Calculated properties

According to PBE+D3(BJ), In3GaTeSe3 [P3m1] (at 0.5 GPa) has a lowest optical phonon frequency at Γ (imaginary shown as negative) of 16.17 1/cm.

According to PET-MAD-S 1.6 (machine-learned potential), HfN6NbZr4 [Cm, #8] has a lowest optical phonon frequency at Γ (imaginary shown as negative) of 101.1 1/cm.

According to MACE-MPA-0 (machine-learned potential), ordered Mg0.8Cd0.2S [R3m, #160] has a lowest optical phonon frequency at Γ (imaginary shown as negative) of 36.95 1/cm.

According to DFT-LDA, MoNb [Cmmm, #65] has a lowest optical phonon frequency at Γ (imaginary shown as negative) of 197.1 1/cm.